r2SCAN+rVV10 with HSE06 band edges run on rhombohedral InZnAsTe (R3m, no. 160), indium vacancy, at the chemical potential limit most favorable to the defect (remark: further charges may be stable) finished: E_f(q = 0, EF = E_VBM) = 3.21 eV, E_f(q = -1, EF = E_VBM) = 3.98 eV, E_f(q = -3, EF = E_VBM) = 4.76 eV
HSE06 run on tetragonal Mg2TeS(001) surface (I-42d, no. 122), top layer a half-occupied layer of Mg, then TeS, from the bulk band edges finished: IP = 6.74 eV
HSE06 run on AgIn(Te0.1Se0.9)2 (I-42d, no. 122), chemically disordered alloy finished: calculated bandgap energy = 0.90 eV
r2SCAN run on B2 PtSc(110) surface (Pm-3m, no. 221), top layer PtSc, then PtSc finished: work function φ = 3.65 eV